Relaxed structures from a DFT study of these cases:
- an N vacancy with added H near the interface of pseudomorphic Al0.25Ga0.75N on GaN(0001)
- an N vacancy near the interface of pseudomorphic Al0.25Ga0.75N on GaN(0001)

They can include metastable forms and reference structures, such as a clean host or a free molecule. Learned potentials proposed many of the starting structures, and made any amorphous part.

A periodic cell (Al20Ga140HN159, charge -1, net moment 1 μB), relaxed in r2SCAN:
320
Lattice="12.7344 0 0 0 11.0283 0 0 0 25.7721" pbc="T T T"
N 3.18 1.839 0.662
N 6.362 1.842 0.708
N 9.546 1.84 0.662
N 12.73 1.841 0.706
N 1.586 4.596 0.706
N 4.772 4.596 0.708
N 7.952 4.597 0.708
N 11.139 4.596 0.707
N 3.18 7.356 0.708
N 6.362 7.355 0.663
N 9.545 7.357 0.708
N 12.73 7.354 0.662
N 1.59 10.11 0.707
N 4.77 10.11 0.709
N 7.955 10.11 0.708
N 11.136 10.11 0.707
Ga 1.593 0.923 1.331
Ga 4.766 0.923 1.334
Ga 7.958 0.923 1.333
Ga 11.133 0.924 1.33
Ga 3.179 3.672 1.331
Ga 6.362 3.678 1.344
Ga 9.545 3.672 1.33
Ga 12.73 3.678 1.342
Ga 1.582 6.438 1.33
Ga 4.776 6.438 1.333
Ga 7.948 6.439 1.332
Ga 11.142 6.439 1.331
Ga 3.179 9.192 1.345
Ga 6.362 9.186 1.336
Ga 9.545 9.193 1.344
Ga 12.73 9.187 1.33
N 1.589 0.921 3.285
N 4.769 0.921 3.288
N 7.953 0.921 3.286
N 11.135 0.921 3.283
N 3.179 3.676 3.285
N 6.36 3.677 3.293
N 9.543 3.676 3.284
N 12.728 3.678 3.291
N 1.585 6.437 3.284
N 4.772 6.437 3.287
N 7.949 6.438 3.285
N 11.137 6.439 3.284
N 3.179 9.192 3.295
N 6.361 9.19 3.29
N 9.544 9.195 3.293
N 12.729 9.192 3.283
Ga 3.179 1.839 3.928
Ga 6.361 1.839 3.929
Ga 9.544 1.838 3.924
Ga 12.729 1.838 3.922
Ga 1.588 4.598 3.922
Ga 4.769 4.598 3.927
Ga 7.951 4.599 3.923
Ga 11.134 4.599 3.921
Ga 3.178 7.354 3.927
Ga 6.36 7.355 3.934
Ga 9.542 7.356 3.923
Ga 12.73 7.356 3.924
Ga 1.586 10.11 3.927
Ga 4.77 10.111 3.931
Ga 7.952 10.112 3.93
Ga 11.138 10.111 3.925
N 3.181 1.839 5.876
N 6.361 1.84 5.881
N 9.542 1.837 5.871
N 12.729 1.836 5.872
N 1.587 4.599 5.872
N 4.769 4.599 5.878
N 7.946 4.601 5.872
N 11.131 4.601 5.871
N 3.178 7.354 5.879
N 6.358 7.355 5.885
N 9.538 7.36 5.873
N 12.73 7.359 5.871
N 1.586 10.108 5.878
N 4.769 10.111 5.883
N 7.951 10.113 5.883
N 11.137 10.11 5.876
Ga 1.589 0.918 6.514
Ga 4.77 0.92 6.526
Ga 7.952 0.922 6.525
Ga 11.133 0.92 6.513
Ga 3.178 3.677 6.516
Ga 6.359 3.679 6.523
Ga 9.535 3.676 6.502
Ga 12.727 3.678 6.505
Ga 1.584 6.438 6.515
Ga 4.766 6.435 6.526
Ga 7.951 6.436 6.522
Ga 11.134 6.446 6.503
Ga 3.177 9.19 6.527
Ga 6.361 9.193 6.527
Ga 9.544 9.196 6.525
Ga 12.728 9.194 6.524
N 9.524 3.672 8.442
N 11.131 6.459 8.443
N 1.594 0.915 8.459
N 4.772 0.917 8.476
N 7.954 0.923 8.476
N 11.131 0.92 8.459
N 3.179 3.673 8.461
N 6.356 3.678 8.476
N 12.721 3.679 8.451
N 1.581 6.438 8.462
N 4.764 6.434 8.477
N 7.95 6.438 8.472
N 3.177 9.186 8.48
N 6.361 9.193 8.478
N 9.545 9.201 8.478
N 12.727 9.195 8.475
Ga 11.11 4.614 9.049
Ga 3.178 1.838 9.115
Ga 6.362 1.84 9.121
Ga 9.549 1.846 9.114
Ga 12.731 1.832 9.084
Ga 1.586 4.597 9.091
Ga 4.762 4.595 9.121
Ga 7.95 4.599 9.116
Ga 3.168 7.346 9.127
Ga 6.357 7.353 9.118
Ga 9.542 7.361 9.115
Ga 12.725 7.353 9.115
Ga 1.585 10.111 9.121
Ga 4.768 10.108 9.123
Ga 7.952 10.116 9.122
Ga 11.14 10.12 9.126
N 0.01 1.819 11.022
N 1.595 4.589 11.033
N 11.08 4.634 10.954
N 3.187 1.832 11.059
N 6.368 1.837 11.073
N 9.56 1.851 11.065
N 4.762 4.592 11.069
N 7.946 4.605 11.067
N 3.162 7.333 11.081
N 12.725 7.346 11.065
N 6.353 7.355 11.067
N 9.535 7.372 11.066
N 1.588 10.104 11.069
N 4.769 10.103 11.076
N 7.952 10.122 11.074
N 11.148 10.127 11.081
Ga 12.697 3.682 11.6
Ga 1.595 0.919 11.723
Ga 4.774 0.916 11.716
Ga 7.972 0.935 11.716
Ga 11.166 0.949 11.732
Ga 3.168 3.666 11.727
Ga 6.359 3.68 11.705
Ga 9.555 3.699 11.704
Ga 1.566 6.396 11.735
Ga 4.764 6.427 11.717
Ga 7.949 6.443 11.712
Ga 11.123 6.43 11.702
Ga -0.001 9.183 11.719
Ga 3.172 9.174 11.711
Ga 6.365 9.191 11.715
Ga 9.553 9.21 11.707
H 12.111 4.108 13.074
N 6.374 3.678 13.65
N 1.693 0.871 13.667
N 4.779 0.911 13.674
N 8.025 0.958 13.675
N 11.212 1.042 13.688
N 3.235 3.61 13.671
N 9.527 3.67 13.669
N 1.504 6.316 13.69
N 4.801 6.439 13.675
N 7.919 6.473 13.672
N 11.121 6.515 13.662
N 0.008 9.138 13.677
N 3.183 9.126 13.656
N 6.378 9.156 13.674
N 9.568 9.25 13.652
Al 3.217 1.813 14.271
Ga 6.389 1.841 14.286
Al 9.599 1.876 14.276
Ga 0.199 2.041 14.314
Ga 1.475 4.327 14.341
Ga 4.774 4.583 14.291
Ga 7.952 4.611 14.289
Ga 11.118 4.654 14.318
Ga 3.138 7.27 14.287
Al 12.719 7.318 14.277
Al 6.354 7.355 14.276
Ga 9.534 7.405 14.288
Ga 1.604 10.082 14.291
Ga 4.768 10.081 14.286
Ga 7.965 10.134 14.287
Ga 11.188 10.174 14.284
N 3.195 1.83 16.175
N 9.559 1.847 16.176
N 6.373 1.875 16.247
N 12.729 7.35 16.178
N 3.177 7.376 16.246
N 6.361 7.353 16.173
N 9.54 7.405 16.25
N 4.744 10.084 16.247
N 7.988 10.1 16.247
N 11.115 10.1 16.244
N 0.014 1.856 16.309
N 1.583 4.576 16.324
N 4.811 4.574 16.253
N 7.922 4.585 16.25
N 11.148 4.597 16.296
N 1.628 10.08 16.253
Ga 4.776 0.917 16.845
Ga 7.974 0.931 16.845
Ga 11.15 0.929 16.848
Al -0.001 3.676 16.842
Al 6.368 3.678 16.846
Ga 4.775 6.431 16.847
Ga 7.95 6.443 16.848
Ga 0 9.183 16.844
Al 3.184 9.177 16.84
Ga 6.368 9.184 16.845
Al 9.552 9.204 16.84
Ga 1.607 0.912 16.859
Ga 3.193 3.662 16.864
Ga 9.54 3.674 16.863
Ga 1.582 6.426 16.853
Ga 11.138 6.454 16.863
N 6.367 3.676 18.741
N 3.186 9.186 18.738
N 9.549 9.196 18.737
N 1.634 0.933 18.823
N 4.747 0.935 18.809
N 7.992 0.941 18.809
N 11.104 0.938 18.818
N 3.191 3.631 18.827
N 9.541 3.638 18.824
N 12.725 3.679 18.752
N 1.555 6.459 18.822
N 4.807 6.452 18.81
N 7.923 6.455 18.81
N 11.17 6.464 18.823
N 6.368 9.152 18.807
N 12.732 9.155 18.809
Ga 0 1.845 19.401
Al 3.188 1.834 19.416
Ga 6.368 1.845 19.408
Al 9.55 1.838 19.414
Ga 1.584 4.591 19.401
Ga 4.781 4.591 19.413
Ga 7.949 4.595 19.413
Ga 11.144 4.596 19.407
Ga 3.181 7.357 19.41
Al 6.364 7.353 19.407
Ga 9.546 7.366 19.411
Al 12.733 7.357 19.414
Ga 1.599 10.103 19.409
Ga 4.769 10.104 19.406
Ga 7.964 10.11 19.406
Ga 11.136 10.11 19.409
N 3.185 1.836 21.306
N 9.548 1.839 21.305
N 6.364 7.354 21.299
N 12.731 7.355 21.305
N -0.001 1.876 21.369
N 6.366 1.878 21.37
N 1.558 4.577 21.369
N 4.808 4.578 21.374
N 7.922 4.579 21.374
N 11.171 4.579 21.372
N 3.183 7.391 21.372
N 9.545 7.394 21.372
N 1.623 10.088 21.372
N 4.741 10.09 21.369
N 7.989 10.092 21.368
N 11.107 10.09 21.372
Ga 1.596 0.923 21.967
Ga 4.769 0.922 21.971
Ga 7.963 0.924 21.97
Ga 11.136 0.924 21.967
Ga 3.181 3.67 21.967
Al 6.364 3.677 21.973
Ga 9.548 3.671 21.969
Al 12.732 3.677 21.966
Ga 1.583 6.436 21.967
Ga 4.78 6.438 21.97
Ga 7.949 6.44 21.971
Ga 11.145 6.439 21.969
Al 3.182 9.19 21.971
Ga 6.365 9.184 21.968
Al 9.548 9.193 21.971
Ga 12.732 9.184 21.971
N 1.624 0.94 23.927
N 4.738 0.939 23.929
N 7.99 0.94 23.928
N 11.104 0.941 23.927
N 3.18 3.637 23.928
N 9.546 3.638 23.928
N 6.364 3.677 23.866
N 12.731 3.678 23.862
N 1.554 6.455 23.927
N 4.807 6.455 23.929
N 7.92 6.456 23.929
N 11.173 6.456 23.928
N 3.181 9.192 23.865
N 6.364 9.151 23.927
N 9.546 9.193 23.865
N 12.731 9.152 23.929
Al 3.18 1.839 24.535
Ga 6.364 1.843 24.529
Al 9.547 1.84 24.536
Ga 12.731 1.844 24.525
Ga 1.585 4.594 24.525
Ga 4.775 4.595 24.527
Ga 7.951 4.595 24.528
Ga 11.143 4.595 24.525
Ga 3.18 7.358 24.527
Al 6.363 7.354 24.538
Ga 9.547 7.359 24.527
Al 12.731 7.354 24.535
Ga 1.593 10.109 24.527
Ga 4.769 10.108 24.529
Ga 7.958 10.109 24.528
Ga 11.135 10.109 24.526

A periodic cell (Al20Ga140HN159), relaxed in r2SCAN:
320
Lattice="12.7344 0 0 0 11.0283 0 0 0 25.7721" pbc="T T T"
N 3.179 1.841 0.666
N 6.363 1.843 0.712
N 9.546 1.841 0.667
N 12.73 1.843 0.711
N 1.586 4.597 0.712
N 4.774 4.597 0.711
N 7.954 4.597 0.712
N 11.14 4.597 0.711
N 3.18 7.358 0.711
N 6.364 7.356 0.666
N 9.547 7.357 0.712
N 12.73 7.355 0.667
N 1.589 10.111 0.71
N 4.77 10.111 0.71
N 7.956 10.111 0.713
N 11.136 10.111 0.712
Ga 1.592 0.925 1.333
Ga 4.767 0.925 1.334
Ga 7.96 0.925 1.336
Ga 11.133 0.925 1.336
Ga 3.18 3.673 1.334
Ga 6.365 3.679 1.346
Ga 9.547 3.673 1.335
Ga 12.73 3.679 1.346
Ga 1.583 6.44 1.334
Ga 4.778 6.44 1.333
Ga 7.95 6.439 1.335
Ga 11.143 6.439 1.335
Ga 3.18 9.195 1.345
Ga 6.363 9.187 1.336
Ga 9.547 9.193 1.348
Ga 12.73 9.188 1.334
N 1.593 0.925 3.289
N 4.776 0.925 3.289
N 7.962 0.925 3.293
N 11.14 0.925 3.293
N 0.001 3.682 3.299
N 3.186 3.679 3.29
N 6.371 3.681 3.297
N 9.552 3.679 3.292
N 1.591 6.442 3.291
N 4.78 6.442 3.288
N 7.958 6.44 3.292
N 11.144 6.44 3.29
N -0.001 9.196 3.29
N 3.184 9.199 3.296
N 6.368 9.194 3.292
N 9.551 9.196 3.301
Ga 0 1.842 3.927
Ga 3.185 1.841 3.925
Ga 6.369 1.843 3.928
Ga 9.551 1.843 3.933
Ga 1.595 4.602 3.924
Ga 4.78 4.603 3.921
Ga 7.962 4.602 3.928
Ga 11.142 4.602 3.927
Ga 3.188 7.361 3.922
Ga 6.37 7.359 3.932
Ga 9.552 7.357 3.929
Ga 12.733 7.361 3.926
Ga 1.591 10.116 3.927
Ga 4.778 10.116 3.928
Ga 7.96 10.115 3.931
Ga 11.143 10.116 3.931
N 0.004 1.845 5.884
N 3.188 1.84 5.878
N 6.373 1.845 5.884
N 9.555 1.845 5.889
N 1.601 4.607 5.881
N 4.789 4.607 5.874
N 7.968 4.604 5.884
N 11.148 4.604 5.883
N 0 7.366 5.879
N 3.195 7.367 5.875
N 6.376 7.361 5.886
N 9.556 7.36 5.886
N 1.594 10.118 5.884
N 4.782 10.118 5.884
N 7.964 10.116 5.887
N 11.146 10.118 5.888
Ga 1.596 0.927 6.519
Ga 4.782 0.927 6.521
Ga 7.963 0.925 6.524
Ga 11.146 0.927 6.523
Ga 0.006 3.685 6.511
Ga 3.202 3.68 6.496
Ga 6.377 3.684 6.518
Ga 9.557 3.683 6.521
Ga 4.782 6.443 6.515
Ga 7.967 6.441 6.524
Ga 11.148 6.442 6.519
Ga 1.599 6.456 6.497
Ga 0.004 9.201 6.524
Ga 3.188 9.204 6.52
Ga 6.372 9.199 6.523
Ga 9.555 9.197 6.526
N 3.219 3.677 8.442
N 1.605 6.473 8.444
N 1.595 0.932 8.476
N 4.782 0.93 8.475
N 7.965 0.924 8.479
N 11.15 0.929 8.481
N 0.019 3.692 8.473
N 6.385 3.684 8.475
N 9.565 3.683 8.478
N 4.785 6.447 8.47
N 7.971 6.441 8.479
N 11.152 6.44 8.476
N 0.005 9.203 8.48
N 3.188 9.213 8.478
N 6.373 9.2 8.478
N 9.559 9.194 8.485
Ga 1.643 4.631 9.023
Ga 0.006 1.848 9.105
Ga 3.189 1.849 9.108
Ga 6.374 1.845 9.115
Ga 9.555 1.844 9.118
Ga 4.795 4.608 9.102
Ga 7.974 4.604 9.117
Ga 11.152 4.605 9.103
Ga 0.007 7.364 9.111
Ga 3.198 7.374 9.104
Ga 6.379 7.362 9.112
Ga 9.563 7.355 9.126
Ga 1.593 10.127 9.123
Ga 4.785 10.123 9.116
Ga 7.966 10.115 9.12
Ga 11.148 10.119 9.122
N 1.694 4.662 10.944
N 6.368 1.842 11.071
N 9.548 1.838 11.066
N 3.176 1.853 11.063
N 12.731 1.876 11.085
N 4.805 4.614 11.058
N 7.984 4.6 11.069
N 11.171 4.587 11.08
N 9.575 7.339 11.084
N 0.006 7.356 11.066
N 3.206 7.387 11.06
N 6.383 7.36 11.064
N 1.581 10.141 11.083
N 4.783 10.128 11.071
N 7.965 10.107 11.075
N 11.149 10.122 11.075
Ga 0.105 3.745 11.517
Ga 4.768 0.935 11.712
Ga 7.957 0.917 11.715
Ga 11.133 0.93 11.732
Ga 1.577 0.953 11.744
Ga 3.215 3.695 11.676
Ga 6.386 3.683 11.698
Ga 9.562 3.666 11.729
Ga 7.969 6.434 11.716
Ga 11.164 6.415 11.745
Ga 1.618 6.466 11.678
Ga 4.789 6.451 11.703
Ga 3.182 9.223 11.701
Ga 6.368 9.196 11.712
Ga 9.559 9.183 11.71
Ga 12.732 9.195 11.718
H 0.655 4.103 13.057
N 3.216 3.652 13.645
N 6.355 3.672 13.644
N 1.589 6.503 13.647
N 3.153 9.243 13.648
N 4.703 0.95 13.67
N 7.946 0.906 13.673
N 11.037 0.882 13.675
N 1.514 1.035 13.698
N 9.481 3.601 13.672
N 11.212 6.316 13.699
N 7.922 6.438 13.674
N 4.801 6.468 13.665
N 9.543 9.131 13.655
N 12.715 9.138 13.676
N 6.346 9.152 13.671
Ga 1.711 4.681 14.248
Ga 6.337 1.834 14.287
Al 9.497 1.805 14.281
Al 3.134 1.853 14.275
Ga 4.793 4.61 14.285
Ga 7.943 4.585 14.296
Ga 9.576 7.279 14.293
Al 12.724 7.324 14.277
Ga 3.194 7.407 14.284
Al 6.367 7.354 14.275
Ga 4.76 10.126 14.288
Ga 7.952 10.078 14.289
Ga 11.118 10.081 14.297
Ga 1.538 10.164 14.29
Ga 12.526 1.998 14.355
Ga 11.184 4.337 14.356
N 3.156 1.835 16.168
N 9.521 1.824 16.178
N 6.342 1.869 16.244
N 1.521 4.564 16.181
N 4.782 4.577 16.24
N 6.353 7.347 16.169
N 12.715 7.343 16.17
N 3.168 7.388 16.239
N 9.536 7.372 16.247
N 1.602 10.089 16.243
N 4.726 10.09 16.244
N 7.972 10.078 16.246
N 12.699 1.84 16.318
N 7.899 4.568 16.252
N 11.125 4.569 16.317
N 11.088 10.073 16.253
Ga 4.744 0.921 16.848
Ga 3.159 3.661 16.838
Al 6.342 3.67 16.848
Al 12.695 3.658 16.846
Ga 1.564 6.435 16.838
Ga 4.766 6.436 16.848
Al 3.163 9.192 16.842
Ga 6.348 9.178 16.85
Al 9.531 9.172 16.847
Ga 1.57 0.914 16.856
Ga 7.937 0.91 16.852
Ga 11.099 0.898 16.874
Ga 9.512 3.653 16.875
Ga 7.937 6.427 16.853
Ga 11.127 6.424 16.857
Ga 12.716 9.176 16.85
N 6.345 3.671 18.739
N 12.725 3.675 18.742
N 3.166 9.186 18.734
N 9.531 9.181 18.74
N 1.611 0.931 18.816
N 4.722 0.935 18.805
N 7.969 0.93 18.81
N 11.082 0.926 18.828
N 3.161 3.637 18.794
N 9.524 3.626 18.828
N 1.544 6.443 18.794
N 4.792 6.449 18.803
N 7.908 6.446 18.81
N 11.16 6.451 18.817
N 6.348 9.147 18.806
N 12.719 9.146 18.808
Al 3.165 1.835 19.409
Ga 6.347 1.839 19.413
Al 9.527 1.828 19.424
Ga 12.716 1.839 19.407
Ga 1.568 4.588 19.416
Ga 4.761 4.589 19.408
Ga 7.931 4.587 19.418
Ga 11.131 4.587 19.408
Al 6.351 7.348 19.41
Al 12.719 7.347 19.41
Ga 3.167 7.355 19.406
Ga 9.534 7.352 19.416
Ga 1.581 10.102 19.414
Ga 4.751 10.103 19.409
Ga 7.947 10.099 19.413
Ga 11.118 10.094 19.417
N 3.171 1.839 21.298
N 9.534 1.833 21.31
N 6.353 7.35 21.299
N 12.725 7.348 21.299
N 6.353 1.874 21.37
N 12.72 1.873 21.369
N 1.547 4.575 21.371
N 4.793 4.574 21.366
N 7.91 4.574 21.374
N 11.161 4.572 21.369
N 3.17 7.388 21.364
N 9.537 7.387 21.373
N 1.612 10.087 21.371
N 4.729 10.089 21.367
N 7.978 10.086 21.371
N 11.097 10.084 21.374
Ga 1.585 0.922 21.97
Ga 4.754 0.921 21.972
Ga 7.949 0.919 21.977
Ga 11.123 0.919 21.973
Ga 3.171 3.667 21.974
Al 6.352 3.674 21.974
Ga 9.537 3.666 21.973
Al 12.72 3.673 21.972
Ga 1.574 6.435 21.974
Ga 4.768 6.435 21.971
Ga 7.939 6.435 21.975
Ga 11.137 6.433 21.971
Al 3.171 9.188 21.972
Ga 6.353 9.181 21.972
Al 9.537 9.187 21.977
Ga 12.723 9.179 21.974
N 1.618 0.94 23.928
N 4.731 0.939 23.928
N 7.984 0.939 23.932
N 11.099 0.939 23.93
N 3.175 3.636 23.93
N 9.541 3.636 23.93
N 6.357 3.676 23.867
N 12.725 3.676 23.866
N 1.549 6.453 23.93
N 4.801 6.454 23.928
N 7.915 6.453 23.931
N 11.169 6.454 23.929
N 12.726 9.15 23.93
N 3.175 9.19 23.865
N 6.358 9.15 23.929
N 9.541 9.19 23.869
Al 3.175 1.838 24.539
Ga 6.358 1.842 24.531
Al 9.542 1.838 24.54
Ga 12.726 1.843 24.53
Ga 1.579 4.593 24.531
Ga 4.771 4.594 24.531
Ga 7.947 4.593 24.531
Ga 11.138 4.593 24.53
Ga 3.176 7.357 24.531
Al 6.359 7.353 24.539
Ga 9.543 7.356 24.531
Al 12.726 7.353 24.54
Ga 1.587 10.108 24.529
Ga 4.763 10.107 24.53
Ga 7.954 10.107 24.533
Ga 11.13 10.107 24.531

A periodic cell (Al20Ga140HN159, charge -1, net moment 1 μB), relaxed in r2SCAN:
320
Lattice="12.7344 0 0 0 11.0283 0 0 0 25.7721" pbc="T T T"
N 3.179 1.84 0.663
N 6.362 1.842 0.708
N 9.546 1.84 0.66
N 12.73 1.842 0.706
N 1.585 4.596 0.706
N 4.772 4.596 0.708
N 7.953 4.596 0.707
N 11.14 4.596 0.706
N 3.179 7.356 0.708
N 6.362 7.354 0.662
N 9.546 7.356 0.706
N 12.73 7.354 0.662
N 1.589 10.111 0.709
N 4.769 10.111 0.711
N 7.956 10.111 0.707
N 11.137 10.111 0.705
Ga 1.592 0.925 1.335
Ga 4.764 0.925 1.336
Ga 7.959 0.925 1.333
Ga 11.133 0.924 1.332
Ga 3.178 3.672 1.335
Ga 6.361 3.679 1.346
Ga 9.546 3.672 1.333
Ga 12.729 3.678 1.345
Ga 1.582 6.438 1.334
Ga 4.775 6.438 1.335
Ga 7.949 6.439 1.332
Ga 11.143 6.439 1.333
Ga 3.178 9.192 1.348
Ga 6.362 9.187 1.335
Ga 9.546 9.194 1.344
Ga 12.729 9.187 1.334
N 1.583 0.927 3.29
N 4.761 0.926 3.291
N 7.949 0.926 3.287
N 11.131 0.926 3.286
N 3.171 3.679 3.289
N 6.353 3.682 3.295
N 9.539 3.679 3.287
N 12.724 3.682 3.294
N 1.58 6.439 3.287
N 4.765 6.439 3.29
N 7.945 6.441 3.285
N 11.134 6.441 3.287
N 3.172 9.196 3.299
N 6.356 9.194 3.289
N 9.541 9.198 3.293
N 12.725 9.195 3.289
Ga 3.17 1.845 3.94
Ga 6.355 1.843 3.93
Ga 9.541 1.842 3.931
Ga 12.723 1.843 3.931
Ga 1.581 4.601 3.931
Ga 4.76 4.601 3.933
Ga 7.946 4.602 3.925
Ga 11.131 4.601 3.927
Ga 3.171 7.357 3.934
Ga 6.354 7.358 3.932
Ga 9.539 7.359 3.925
Ga 12.726 7.359 3.932
Ga 1.58 10.118 3.934
Ga 4.764 10.116 3.932
Ga 7.947 10.116 3.929
Ga 11.133 10.117 3.931
N 3.164 1.849 5.892
N 6.349 1.846 5.882
N 9.536 1.842 5.88
N 12.718 1.848 5.881
N 1.574 4.604 5.881
N 4.752 4.603 5.885
N 7.937 4.605 5.875
N 11.124 4.605 5.878
N 3.165 7.36 5.886
N 6.348 7.362 5.882
N 9.532 7.365 5.874
N 12.723 7.363 5.881
N 1.576 10.123 5.887
N 4.758 10.119 5.885
N 7.941 10.118 5.88
N 11.129 10.121 5.883
Ga 1.57 0.933 6.54
Ga 4.756 0.929 6.529
Ga 7.942 0.928 6.524
Ga 11.131 0.931 6.533
Ga 3.159 3.688 6.539
Ga 6.345 3.685 6.523
Ga 9.528 3.683 6.512
Ga 12.716 3.686 6.527
Ga 1.574 6.437 6.534
Ga 4.756 6.442 6.527
Ga 7.942 6.443 6.518
Ga 11.126 6.448 6.512
Ga 3.165 9.199 6.53
Ga 6.35 9.2 6.525
Ga 9.536 9.203 6.522
Ga 12.719 9.201 6.527
N 1.561 0.94 8.492
N 4.751 0.931 8.48
N 7.936 0.93 8.473
N 11.131 0.937 8.484
N 3.147 3.691 8.491
N 6.336 3.686 8.474
N 9.514 3.681 8.453
N 12.703 3.693 8.472
N 1.57 6.434 8.485
N 4.753 6.444 8.476
N 7.937 6.446 8.466
N 11.121 6.46 8.453
N 3.161 9.201 8.482
N 6.347 9.202 8.475
N 9.533 9.21 8.473
N 12.717 9.204 8.475
Ga 6.345 1.848 9.119
Ga 9.531 1.849 9.113
Ga 3.159 1.851 9.13
Ga 4.743 4.606 9.123
Ga 7.933 4.607 9.107
Ga 11.103 4.617 9.086
Ga 3.159 7.358 9.124
Ga 6.346 7.363 9.114
Ga 9.53 7.367 9.108
Ga 12.715 7.364 9.115
Ga 1.568 10.127 9.126
Ga 4.756 10.121 9.121
Ga 7.939 10.123 9.117
Ga 11.128 10.126 9.122
Ga 12.709 1.876 9.164
Ga 1.544 4.597 9.164
N 11.04 4.653 10.993
N 3.161 1.85 11.078
N 6.346 1.845 11.071
N 9.531 1.844 11.058
N 12.707 1.898 11.124
N 1.522 4.589 11.124
N 4.738 4.607 11.072
N 7.915 4.611 11.054
N 3.163 7.357 11.074
N 6.345 7.365 11.063
N 9.517 7.38 11.054
N 12.72 7.365 11.06
N 1.57 10.127 11.075
N 4.761 10.122 11.073
N 7.936 10.126 11.069
N 11.131 10.125 11.072
Ga 1.561 0.943 11.73
Ga 4.752 0.933 11.72
Ga 7.944 0.933 11.713
Ga 11.131 0.94 11.727
Ga 3.141 3.689 11.73
Ga 6.336 3.688 11.7
Ga 9.508 3.689 11.69
Ga 1.567 6.432 11.729
Ga 4.758 6.443 11.715
Ga 7.939 6.445 11.702
Ga 11.111 6.461 11.691
Ga 3.165 9.2 11.703
Ga 6.351 9.199 11.713
Ga 9.533 9.208 11.7
Ga 12.72 9.196 11.716
Ga 12.566 3.772 11.901
N 9.52 3.63 13.641
N 6.378 3.678 13.644
N 11.161 6.482 13.643
N 3.203 9.19 13.648
N 9.533 9.18 13.645
N 1.644 0.883 13.678
N 4.744 0.944 13.678
N 7.985 0.935 13.671
N 11.091 0.889 13.681
N 3.238 3.649 13.678
N 1.593 6.486 13.683
N 4.819 6.455 13.674
N 7.921 6.451 13.66
N 0.001 9.144 13.674
N 6.366 9.158 13.672
Ga 11.284 4.512 14.05
Ga 0 1.764 14.336
Al 3.172 1.845 14.282
Ga 6.369 1.845 14.283
Al 9.556 1.839 14.262
H 0.766 3.229 14.339
Ga 1.652 4.626 14.337
Ga 4.805 4.599 14.29
Ga 7.975 4.594 14.274
Al 0 7.336 14.265
Ga 9.551 7.337 14.275
Ga 3.208 7.366 14.295
Al 6.375 7.356 14.272
Ga 1.603 10.079 14.29
Ga 4.779 10.12 14.288
Ga 7.96 10.111 14.286
Ga 11.132 10.075 14.289
N 11.246 4.534 16.121
N 3.191 1.835 16.181
N 9.562 1.82 16.161
N 6.379 1.87 16.245
N 7.957 4.569 16.237
N 0.021 7.343 16.164
N 6.384 7.348 16.169
N 9.567 7.365 16.237
N 4.757 10.091 16.249
N 8.001 10.082 16.247
N 11.115 10.064 16.25
N 0.002 1.806 16.314
N 1.621 4.604 16.315
N 4.839 4.575 16.252
N 3.211 7.39 16.255
N 1.638 10.069 16.253
Ga 4.78 0.922 16.846
Ga 7.977 0.917 16.84
Al 0.043 3.65 16.809
Al 6.397 3.671 16.84
Ga 9.608 3.665 16.784
Ga 7.97 6.424 16.837
Ga 11.177 6.387 16.785
Ga 0.007 9.168 16.845
Al 3.201 9.185 16.85
Ga 6.379 9.178 16.845
Al 9.56 9.166 16.839
Ga 1.616 0.896 16.864
Ga 11.132 0.892 16.862
Ga 3.219 3.666 16.864
Ga 1.609 6.45 16.865
Ga 4.801 6.431 16.85
N 0.017 3.666 18.721
N 6.386 3.669 18.735
N 3.198 9.185 18.744
N 9.559 9.176 18.734
N 1.645 0.924 18.824
N 4.756 0.932 18.809
N 8.002 0.931 18.803
N 11.11 0.921 18.821
N 3.208 3.627 18.824
N 9.576 3.632 18.768
N 4.823 6.446 18.812
N 7.937 6.444 18.8
N 11.191 6.431 18.77
N 1.574 6.457 18.824
N 0.008 9.143 18.808
N 6.378 9.145 18.807
Ga 0.009 1.835 19.393
Al 3.199 1.829 19.416
Ga 6.38 1.838 19.404
Al 9.56 1.837 19.395
Ga 1.6 4.585 19.394
Ga 4.801 4.586 19.411
Ga 7.979 4.581 19.389
Ga 11.167 4.58 19.389
Al 0.005 7.341 19.398
Al 6.382 7.345 19.405
Ga 9.57 7.34 19.388
Ga 3.199 7.355 19.415
Ga 1.607 10.094 19.413
Ga 4.782 10.102 19.409
Ga 7.977 10.098 19.403
Ga 11.143 10.092 19.409
N 3.193 1.832 21.306
N 9.555 1.838 21.29
N 0.002 7.346 21.293
N 6.377 7.348 21.297
N 0.006 1.871 21.361
N 6.375 1.872 21.367
N 1.567 4.571 21.362
N 4.82 4.573 21.371
N 7.937 4.57 21.356
N 11.184 4.57 21.356
N 3.193 7.387 21.374
N 9.561 7.383 21.356
N 1.63 10.082 21.373
N 4.75 10.086 21.37
N 7.999 10.086 21.365
N 11.115 10.083 21.369
Ga 1.602 0.918 21.966
Ga 4.777 0.919 21.971
Ga 7.973 0.92 21.964
Ga 11.141 0.92 21.959
Al 0.007 3.671 21.962
Ga 3.191 3.666 21.965
Al 6.378 3.672 21.966
Ga 9.56 3.666 21.963
Ga 1.59 6.431 21.962
Ga 4.791 6.433 21.97
Ga 7.963 6.43 21.96
Ga 11.154 6.429 21.963
Ga 0.004 9.175 21.968
Al 3.19 9.187 21.973
Ga 6.375 9.179 21.967
Al 9.556 9.182 21.965
N 1.627 0.938 23.926
N 4.743 0.938 23.929
N 7.996 0.938 23.924
N 11.108 0.938 23.921
N 3.185 3.635 23.925
N 9.553 3.635 23.922
N 0.001 3.675 23.858
N 6.37 3.675 23.861
N 1.557 6.452 23.923
N 4.812 6.452 23.928
N 7.926 6.451 23.921
N 11.178 6.451 23.923
N 0.001 9.148 23.926
N 6.369 9.149 23.926
N 3.185 9.19 23.866
N 9.551 9.187 23.86
Ga 0 1.841 24.524
Al 3.184 1.838 24.536
Ga 6.369 1.842 24.527
Al 9.552 1.837 24.533
Ga 1.589 4.592 24.525
Ga 4.781 4.592 24.526
Ga 7.957 4.592 24.525
Ga 11.148 4.591 24.525
Al 0 7.35 24.535
Ga 3.184 7.355 24.527
Al 6.369 7.351 24.535
Ga 9.552 7.354 24.525
Ga 1.596 10.106 24.528
Ga 4.773 10.106 24.53
Ga 7.964 10.106 24.526
Ga 11.139 10.106 24.523
